Computed values

compound	symmetry	theory	result	expt.
K$_{8}$As$_{2}$Po	Immm, No. 71	r2SCAN+rVV10	distance to the convex hull 1 meV per atom; energy of cohesion 2.08 eV atom⁻¹; calculated density 2.82 g/cc; energy of formation including the spin-orbit interaction -0.612 eV atom⁻¹	-
barite-type cesium perchlorate	-	r2SCAN	distance to the convex hull 16 meV per atom; energy of cohesion 2.98 eV atom⁻¹; calculated density 3.32 g/cc	density 3.327 g/cm³ (H0_2)